First-principles data

## TiNbRu₄Al₂ in R3̄m, rhombohedral, neutral Ti-on-Nb antisite, supercell size: 32 atoms, reference: pure elements
r2SCAN+SOC results
remark: doubtful: it includes the strain energy of another functional's geometry
formation enthalpy: -0.32 eV

## NbWSe₄ in C2/m, monoclinic, 2D form, 1L nanosheet
PBE+D3(BJ) results
cleaving energy: 0.61 J m⁻²

## ZnSnN2 in R3m, (11-20) surface, 5.1 Å film
PBE results
E_surf: 1.21 J m⁻²

## GaAl3PAs3 in Cm
HSE06@PBE results
calculated band gap E_g: 2.09 eV

## Sn₃Si in P4̄m2, tetragonal
GFN1-xTB (tight binding) results
ΔH_mix from the Fd3̄m end members Si and Sn: 85.25 meV/atom

## wolframite indium orthotantalate, (010) surface, film thickness 17.4 Å
HSE06@PBE results
calculated band gap E_g: 4.85 eV

## Mo2S3Se in Pm, sheet, 1 layer
rVV10 results
remark: doubtful
conduction band minimum below the vacuum level: 4.57 eV

## rock-salt zinc monoxide in Fm3̄m, cubic, (001) surface, film thickness 12.8 Å
WC results
conduction band minimum below the vacuum level: 4.39 eV
lab value: ZnO (P63mc): electron affinity = 4.17 eV

## cobalt monoboride in Pnma, orthorhombic, (100) surface, film thickness 7.6 Å
PBEsol results
work function φ: 4.43 eV

## hexagonal close-packed osmium
PBEsol results
DOS within ~0.4 eV of E_F: 0.605 states/eV per atom
intraband plasma frequency ω_p (isotropic average): 8.556 eV
ab-plane unscreened plasma frequency: 8.056 eV
ħω_p,c: 9.478 eV
bulk resistivity × MFP, directional mean: 5.510 10⁻¹⁶ Ω m²
basal-plane resistivity scaling figure of merit (ρ_0λ): 6.395 10⁻¹⁶ Ω m²

## HfZrS₄ in C2/m, monoclinic, 2D form, 1L nanosheet
PBE+D3(BJ) results
conduction band minimum below the vacuum level: 5.26 eV

## AZTS in Pmn2₁, orthorhombic, As atom occupying a S lattice site (site 1 of 3), site fraction 1/16
LDA results
net spin magnetisation per cell: 0.923 Bohr magnetons
maximum local spin moment: 0.408 Bohr magnetons

## In6Ga6TeS2Se9 in P31m
PBE+D3(BJ) results
cell length a: 6.727 Å
lattice parameter c: 16.61 Å

## Pb4SSe3 in P4/mmm, (110) surface, 9.1 Å film
HSE06 results
conduction band minimum below the vacuum level: 3.41 eV

## Bi₅SbSeTe₈ in Cm, monoclinic, 2D form, 2 layers thick
r2SCAN+D4 results
remark: doubtful
ionization potential (IP): 5.10 eV

## InGaSeTe in P6̄m2, hexagonal, Cd atom occupying an In lattice site, site fraction 1/8
PBE+D3(BJ) results
cell length a: 4.012 Å
lattice parameter c: 16.62 Å
average distance from the impurity site to the 4 nearest atoms: 2.788 Å
per-atom volume change ΔV/V_0: -1.295 %

## W₂MoGe₂Si₄ in Fmm2, orthorhombic, (100) surface, film thickness 4.6 Å
r²SCAN results
mean distance to the closest neighbouring atom: 2.538 Å
film thickness measured between the outermost atomic centers: 3.142 Å
smallest interatomic separation: 2.448 Å

## rock-salt lanthanum monoarsenide
PBEsol results
remark: doubtful
DOS within ~0.2 eV of E_F: 0.114 states/eV per atom

## HfZrTi₂N₄O₂ in P1, triclinic
PBEsol results
remark: doubtful: it includes the strain energy of another functional's geometry
enthalpy of mixing ΔH_mix from the Cc end members ZrTiN₂O and HfTiN₂O: 0.432 meV/atom

## Bi2Sb4Se3Te6 in C2/m, sheet, 1 layer
LDA results
ionization potential (IP): 5.13 eV

## TiCrV2O8 in C2/m
LDA results
remark: doubtful
ΔH_f: -2.76 eV atom⁻¹

## Pb₂PF in R3̄m, rhombohedral, (112̄0) surface, film thickness 8.3 Å
PET-MAD-S 1.6 (machine-learned potential) results
E_surf: 0.34 J m⁻²

## Cu₂WP₂Cl₂ in Fmm2, orthorhombic
rev-vdW-DF2 results
calculated minimum direct band gap: 0.850 eV

## Ga₃PAs₂ in Imm2, orthorhombic, (100) surface, film thickness 7.9 Å
revPBE+D3(BJ) results
conduction band minimum below the vacuum level: 3.90 eV

## La4Zr2SiO12 in R-3
PBEsol results
calculated band gap E_g: 4.15 eV

## SnGe in P6₃/mmc, hexagonal, (101̄0) surface, film thickness 10.1 Å
PBEsol results
work function φ: 4.06 eV

## 4H-ZnS in P63mc, (11-20) surface, 5.8 Å film
MACE-MPA-0 (machine-learned potential) results
E_surf: 0.45 J m⁻²

## TiMoN₂ in P6₃/mmc, hexagonal, (112̄0) surface, film thickness 5.7 Å
r²SCAN results
calculated band gap E_g: 0.00 eV

## Hf₃ZrSe₈ in C2/m, monoclinic, 2D form, 2 layers thick
r2SCAN+D3(BJ) results
mean distance to the closest neighbouring atom: 2.666 Å
thickness d from the bottommost to the topmost atom: 9.331 Å
average layer-to-layer distance: 6.215 Å

## Na₄MgCdCl₈ in P2/m, monoclinic
RPBE+D3 results
calculated band gap E_g: 4.33 eV

## Ti2Te2P in R-3m, sheet, 3 layers
r2SCAN+D3(BJ) results
cleaving energy: 0.44 J m⁻²

## LaLuB12 in Fm-3m
optB86b-vdW results
remark: doubtful: it includes the strain energy of another functional's geometry
enthalpy of mixing ΔH_mix from the Pm3̄m end members LuB₆ and LaB₆: 3.363 meV/atom